Computed values

When an O atom (bonded to 2 In and 2 Zn; 3.53 Å from the defect) at an O vacancy (charge 0; the missing O was bonded to 2 In, 1 Ga and 1 Zn; nearest metals Ga at 1.6 Å, Zn at 1.7 Å, In at 2.5 Å, In at 3.2 Å and Ga at 3.8 Å) in a-InGaZnO₄ at a low density of 5.24 g/cm³ is calculated with HSE06 on r²SCAN geometries (remark: such values missed their lab check; a learned potential made the glass), the ¹⁷O C_Q is 1.26 MHz.
When an O atom (bonded to 2 In and 1 Ga; 2.94 Å from the defect) at an O vacancy holding two H (charge 0; as two H on metals; the missing O was bonded to 4 In; nearest metals In at 1.9 Å, In at 2.4 Å, In at 2.6 Å, In at 3.5 Å and In at 3.6 Å) in amorphous mixed oxide of indium, gallium and zinc in the atomic proportions 2:1:1 is calculated with r²SCAN (remark: such values missed their lab check; a learned potential made the glass; includes a lasting rearrangement of the glass), the ¹⁷O C_Q is 5.82 MHz and the quadrupolar asymmetry is 0.49.